Simulation summary

According to HSE06@PBE, Mg2Cd2SSeTe2 [Pmm2] has a calculated band gap of 1.84 eV.

According to PET-OMAD-S (machine-learned potential), Mo3InTe3 [P63/m] (-1.5% biaxial strain in the (0001) plane) has a volume of 24.1 Å³ per atom.

At the AM05 level, ZrSiC2 [P3m1] shows a hole mass (harmonic mean over directions) of 0.614 m_e.

According to HSE06, ScInN2 [P-3m1] has a calculated band gap of 1.78 eV.

According to HSE03, Ga8P7Sb [Cm] has a calculated band gap of 1.10 eV.

According to r2SCAN, ordered Mg0.75Zn0.25O [Pm-3m] (+2.25% [001]/[110] shear strain) has a lowest optical phonon at the zone centre (negative if imaginary) of 190.1 cm⁻¹, a mean electronic relative permittivity of 3.436 and a long-wavelength refractive index (mean over directions) of 1.853.

According to SCAN, zinc-blende AlP [F-43m] has a volume of 20.4 Å³ per atom.

At the r2SCAN+rVV10 level, TiWO5 [I4mm] (remark: doubtful) shows a hole mass (harmonic mean over directions) of 1.439 m_e.

According to MACE-MPA-0 (machine-learned potential), TaWCrN3 [P3m1] has a bulk modulus of 287 GPa.

At the PBE+D3(BJ) level, ordered PtS0.5Se1.5 [P1] shows a volume of 19.1 Å³ per atom.

At the PBE level, CdCrSe2 [R3m] (uniaxially strained by +2% along [11-20], zero transverse strain) shows a density of states within about 0.2 eV of the Fermi level of 0.533 states/eV per atom, a mean Fermi velocity of 2.970 10⁵ m/s, a spin polarisation near the Fermi level of 100 % and a largest spin moment on one atom of 3.981 μB.

According to LAK, Ga4PAs3 [R3m] (remark: doubtful: it includes the strain energy of another functional's geometry) has an energy of formation of -0.49 eV per atom.